Computed values

r2SCAN meta-GGA run on InI (indium monoiodide), sheet, in-plane strain: +1.6%, biaxial finished: orientationally averaged effective hole mass (harmonic average) = 0.263 m₀
rev-vdW-DF2 run on Sn2Si3C4Ge [P3m1, no. 156] finished: volume = 14.6 Å3/atom
HSE06 hybrid DFT run on PbSnSSe [Amm2] finished: computed E_gap = 1.13 eV
mBJ run on AgAlO2 (silver aluminium oxide) [R-3m, no. 166] (remark: doubtful) finished: orientationally averaged effective hole mass (harmonic average) = 1.438 m₀
r2SCAN meta-GGA run on Cs2RbTaSe8 [I-42m] finished: volume = 34.3 Å3/atom
WC run on ScInN2 [R-3m, no. 166] finished: single-crystal elastic constant C33 = 357.5 GPa, single-crystal elastic constant C44 = 89.60 GPa
DFT (PBEsol) run on Y2CoNiO6 [P4mm, no. 99], using the Bi2CoNiO6 cell parameters finished: average DOS within approximately ±0.2 eV of the Fermi level = 0.408 states/eV per atom, spin polarization ratio near the Fermi energy = -45.11 %, maximum site-projected spin moment = 0.700 Bohr magnetons
RPBE run on LT-TiPtGe finished: computed E_gap = 0.85 eV
DFT-LDA run on GaAl2B3N6 [P3m1, no. 156] finished: average DOS within approximately ±0.4 eV of the Fermi level = 0.045 states/eV per atom
DFT (PBE) run on TiMo2NbO8 [Cmm2] finished: formation energy per atom = -2.33 eV atom⁻¹
r2SCAN meta-GGA run on HfWN2 [P-6m2, no. 187], uniaxial [1-100] strain of -1.5% finished: volume = 11.0 Å3/atom
PET-OMat-S (machine-learned potential) run on MnCoNi6 [R-3m], at 4 GPa finished: volume = 10.9 Å3/atom
DFT (PBE) run on Au2Al2Se3Te [C2] finished: mean bond length between the Au site and its 4 nearest neighbours = 2.754 Å
DFT (PBEsol) run on CsCdCl3 (cesium cadmium trichloride) [Pm-3m, no. 221], using the CsCdBr3 cell parameters finished: B_0 = 15 GPa
r2SCAN+rVV10 run on Pb4C3Ge [P3m1] finished: computed E_gap = 0.00 eV
vdW-DF-cx run on AlBAs2 [P-6m2, no. 187] finished: average DOS within approximately ±0.2 eV of the Fermi level = 0.082 states/eV per atom